At the r²SCAN+rVV10 level, monoclinic ReWS2Se2 (Pm) shows a density of states within about 0.4 eV of the Fermi energy of 0.375 states/eV per atom.

According to r²SCAN, a Sn-on-Sb substitution (Sn_Sb) (4-fold site) in monoclinic ordered In0.75Ga0.25As0.5Sb0.5 (Pm) (12.5% Sn) has a density of states within about 0.4 eV of the Fermi energy of 0.356 states/eV per atom.